First-principles data

rhombohedral RuCo2Cu (R3m) by SevenNet-l3i5 (machine-learned potential) => E_f 0.16 eV per atom
monoclinic InGeTe3 (P2_1/m) by r²SCAN => E_f -0.16 eV per atom
hexagonal TiPtAl (P6_3/mmc), neutral Pt vacancy, supercell of 36 atoms by revTPSS => DOS within ~0.4 eV of E_F 0.755 states/eV per atom
tetragonal TiNb (P4/nmm), (110) facet, d_slab = 9.2 Å by PBEsol => surface formation energy 2.09 J/m²
orthorhombic NiPtAl (Pnma) by PET-OMat-S (machine-learned potential) => E_f -0.71 eV per atom
monoclinic Sc3Zn4Al2 (C2/m) by PBEsol => θ_D from the mean sound velocity 455.4 K
monoclinic CdZnSiO4 (Cm), Au dopant on a Zn site (3-fold site), substituted fraction x = 1/4 by AM05 => calculated HOMO-LUMO gap 0.000 eV
CoTeS2 (R-3m) by LDA => DOS within ~0.4 eV of E_F 0.521 states/eV per atom